First-principles data

r²SCAN predicts that trigonal AgAlS2 (silver thioaluminate) [P3m1] (+3% [1-100]/[0001] shear strain) (remark: doubtful) has an orientationally averaged effective hole mass (harmonic average) of 0.725 m0.